Computed values

Ga2SeS [P3m1, #156], uniaxial [1-100] strain of +2% by SevenNet-0+D3(BJ) (machine-learned potential) => strain energy Es 1.784 meV/atom, tension-positive uniaxial stress 1.252 GPa
Ta8CN7 [Pm], +3% uniaxial strain along [100] by PET-MAD-S 1.6 (machine-learned potential) => strain energy Es 14.66 meV/atom, tension-positive uniaxial stress 6.362 GPa